formula; space group; case; method; remark; formation energy E_f [eV]
ordered GeS₀.₂₅Se₀.₂₅Te₀.₅; Pm; neutral vacancy on the Ge sublattice (V_Ge) (next to 1 Se and 2 Te), relative to the pure elements, supercell of 32 atoms; r2SCAN+rVV10; doubtful: it includes the strain energy of another functional's geometry; 1.60
BiSb3Te6; Cm; neutral Te-on-Sb antisite (site 2 of 3), 30-atom cell, from the pure elements; DFT (LDA); doubtful: it includes the strain energy of another functional's geometry; 0.74